Computed values

Task: estimate the r2SCAN+rVV10 result for Cs2LiIrCl6 (P-3m1).
Answer: formation energy from the elements -1.75 eV atom⁻¹

Task: estimate the r2SCAN meta-GGA result for MnBe2 (P63/mmc).
Answer: formation energy from the elements -0.24 eV atom⁻¹